First-principles data

Within r²SCAN, interstitial hydrogen in amorphous tin zinc oxide (Sn:Zn = 1:2) (charge -1, as a hydroxyl whose O is bonded to Zn at 1.94 Å, Zn at 1.95 Å, with the next O 1.65 Å from H) (remark: a learned potential made the glass; this method's wavenumbers just missed their lab check) is found to have a harmonic O-H stretch wavenumber of 3281 cm-1, a O-H bond length of 0.984 Å and a Bader charge of H of 0.62 e.
amorphous indium gallium zinc oxide (In:Ga:Zn = 2:1:3 in atomic ratio) with interstitial hydrogen (charge +1, as a hydroxyl whose O is bonded to Zn at 1.93 Å, In at 2.10 Å, with the next O 1.88 Å from H) was studied in r²SCAN (remark: a learned potential made the glass; this method's wavenumbers just missed their lab check), where its harmonic O-H stretch wavenumber equals 3533 cm-1, its O-H bond length equals 0.973 Å and its Bader charge of H equals 0.62 e.
Within r²SCAN, interstitial hydrogen in amorphous indium germanium oxide (In:Ge = 5:1) (charge +1, as a hydroxyl whose O is bonded to In at 2.25 Å, In at 2.29 Å, In at 2.35 Å, with the next O 1.54 Å from H) (remark: a learned potential made the glass; this method's wavenumbers just missed their lab check) is found to have a harmonic O-H stretch wavenumber of 2534 cm-1, a O-H bond length of 1.027 Å and a Bader charge of H of 0.63 e.
interstitial hydrogen in amorphous tin zinc oxide (Sn:Zn = 2:1) (charge -1, as a hydroxyl whose O is bonded to Sn at 2.05 Å, Sn at 2.13 Å, with the next O 1.64 Å from H) was studied in r²SCAN (remark: a learned potential made the glass; this method's wavenumbers just missed their lab check), where its harmonic O-H stretch wavenumber equals 2999 cm-1, its O-H bond length equals 1.000 Å and its Bader charge of H equals 0.66 e.
interstitial hydrogen in amorphous indium tin oxide (In:Sn = 9:1) (charge -1, as a hydroxyl whose O is bonded to In at 2.17 Å, In at 2.20 Å, In at 2.50 Å, with the next O 1.72 Å from H) was studied in r²SCAN (remark: a learned potential made the glass; this method's wavenumbers just missed their lab check), where its harmonic O-H stretch wavenumber equals 3147 cm-1, its O-H bond length equals 0.991 Å and its Bader charge of H equals 0.60 e.
amorphous gallium tin zinc oxide (Ga:Sn:Zn = 1:2:4 in atomic ratio) with interstitial hydrogen (charge +1, as a hydroxyl whose O is bonded to Zn at 2.08 Å, Sn at 2.17 Å, Zn at 2.20 Å, with the next O 2.15 Å from H) was studied in r²SCAN (remark: a learned potential made the glass; this method's wavenumbers just missed their lab check), where its harmonic O-H stretch wavenumber equals 3644 cm-1, its O-H bond length equals 0.972 Å and its Bader charge of H equals 0.58 e.
Within r²SCAN, interstitial H in amorphous In-W oxide (In:W = 5:1) (charge -1, as a hydroxyl whose O is bonded to In at 2.15 Å, In at 2.40 Å, In at 2.62 Å, with the next O 2.08 Å from H) (remark: a learned potential made the glass; this method's wavenumbers just missed their lab check) is found to have a harmonic O-H stretch wavenumber of 3680 cm-1, a O-H bond length of 0.968 Å and a Bader charge of H of 0.57 e.
Within r²SCAN, amorphous indium silicon zinc oxide (In:Si:Zn = 3:1:2 in atomic ratio) with interstitial hydrogen (charge +1, as a hydroxyl whose O is bonded to In at 2.12 Å, In at 2.15 Å, In at 2.39 Å, with the next O 1.81 Å from H) (remark: a learned potential made the glass; this method's wavenumbers just missed their lab check) is found to have a harmonic O-H stretch wavenumber of 3307 cm-1, a O-H bond length of 0.987 Å and a Bader charge of H of 0.62 e.